| formula | system | method | remark | E_sub (Ge replacing Si, solid Ge and Si as references) [eV] | solute segregation energy (zero at the corresponding site 5.1 Å deep, negative where this site is more stable) [eV] |
|---|---|---|---|---|---|
| Ge in place of one Si atom 0.3 Å below the Si-terminated C49-TiSi2(021) surface | axes a < c < b | rev-vdW-DF2 | this method missed its lab check on pure metals; the real surface would probably be partly covered by its own adatoms | -0.33 | -0.62 |